Simulation summary

PBEsol predicts that the (110) surface of Pd4Au5 intermetallic (#139) (12.0 Å film) has a D(E) averaged from about 0.2 eV below to about 0.2 eV above EF of 0.752 states/eV per atom.
r2SCAN+D3(BJ) gives the (110) surface of PdAgZn2 intermetallic (#225) (6.5 Å film) a D(E) averaged from about 0.2 eV below to about 0.2 eV above EF of 0.369 states/eV per atom.
r2SCAN predicts that the (0001) surface of Rh7Pt2 intermetallic (#162) (19.8 Å film) has a D(E) averaged from about 0.2 eV below to about 0.2 eV above EF of 1.545 states/eV per atom.
HISS gives the (010) surface of As2Ni3Sb2 (#14) (15.9 Å film) a D(E) averaged from about 0.2 eV below to about 0.2 eV above EF of 0.338 states/eV per atom.
HSE12s+SOC gives the (100) surface of YNi2Al2 intermetallic (#139) (7.9 Å film) (remark: doubtful) a D(E) averaged from about 0.2 eV below to about 0.2 eV above EF of 0.505 states/eV per atom.
HSEsol+SOC predicts that the (110) surface of Sc3HfCu2 intermetallic (#123) (6.8 Å film) has a D(E) averaged from about 0.2 eV below to about 0.2 eV above EF of 0.881 states/eV per atom.
r2SCAN+SOC gives the (100) surface of zirconium niobium nitride ZrNb2N (#129) (4.9 Å film) a D(E) averaged from about 0.2 eV below to about 0.2 eV above EF of 0.698 states/eV per atom.
HSE06 predicts that the (100) surface of barium copper germanide BaCuGe3 (#107) (6.8 Å film) (remark: doubtful) has a D(E) averaged from about 0.2 eV below to about 0.2 eV above EF of 0.372 states/eV per atom.